DFT results

A ruthenium interstitial in baddeleyite-type HfO2 (charge +3, spin 1/2, about Ci symmetry, nucleus: O with 4 Hf at 2.15 to 2.71 Å and 1 Ru at 2.18 Å, 2.18 Å from the atom with the most spin, mean of 2 alike) was studied in HSE, where its ¹⁷O Fermi contact term equals 0.09 MHz, its anisotropic part b of the ¹⁷O hyperfine interaction (A∥ = a_iso + 2b) equals -1.82 MHz, its ¹⁷O CQ equals -5.52 MHz, its EFG asymmetry parameter η equals 0.34, its atomic spin population (Voronoi partitioning) equals 0.000 electrons and its p-orbital spin population in the atom's PAW sphere equals -0.003 electrons.
A complex of carbon on the oxygen site and phosphorus on the silicon site in α-quartz O2Si (P3_221) (charge 0, spin 1/2, about C1 symmetry, nucleus: O with 1 P at 1.58 Å and 1 Si at 1.65 Å, 2.64 Å from the atom with the most spin) was studied in HSE, where its ¹⁷O Fermi contact term equals -7.14 MHz, its anisotropic part b of the ¹⁷O hyperfine interaction (A∥ = a_iso + 2b) equals -5.52 MHz, its ¹⁷O CQ equals -6.99 MHz, its EFG asymmetry parameter η equals 0.15, its atomic spin population (Voronoi partitioning) equals 0.029 electrons and its local s-channel spin population (PAW-sphere projection) equals 0.001 electrons.
Within DD-PBE0 on HSE06 geometries, the aluminum vacancy in alpha-Al2O3 (R-3c) (charge +2, spin 3/2, about C1 symmetry, nucleus: O with 3 Al at 1.87 to 1.93 Å, with the most spin, mean of 2 alike) (remark: a lower, rearranged state exists; the state is in doubt) is found to have a ¹⁷O Fermi contact term of -18.9 MHz, an anisotropic part b of the ¹⁷O hyperfine interaction (A∥ = a_iso + 2b) of -42.5 MHz, a ¹⁷O CQ of -13.9 MHz and an atomic spin population (Voronoi partitioning) of 0.825 electrons.